First-principles data

## slab model of the monoclinic ZrO2 (-111) surface (P21/c, free-standing, 6 cation layers), bare, doped with 1 Ca for Zr and 1 O vacancy per 44 Å² cell, dopants in the middle layers
r2SCAN on r2SCAN+rVV10 geometries results
remark: not checked against measurements
incorporation energy per Ca dopant from rocksalt CaO, with monoclinic ZrO2 as by-product: 1.403 eV per Ca
size of the change in the vacuum-level discontinuity caused by doping: 0.09 eV